1. a single Cu adatom on one layer of pseudomorphic Ni on Cu(111): PBEsol (remark: not checked against measurements; the added element's arrangement is assumed) surface migration energy by the hopping mechanism, easiest direction 0.064 eV
2. isolated copper adatom on the (0001) surface of ruthenium subjected to 3% tensile biaxial strain: r²SCAN+rVV10 (remark: not checked against measurements) surface migration energy by the hopping mechanism, easiest direction 0.162 eV
3. one ruthenium adatom on a 1×1 commensurate tantalum overlayer two atomic layers thick on Mo(110): PBEsol (remark: not checked against measurements; the added element's arrangement is assumed) surface migration energy by the hopping mechanism, easiest direction 0.624 eV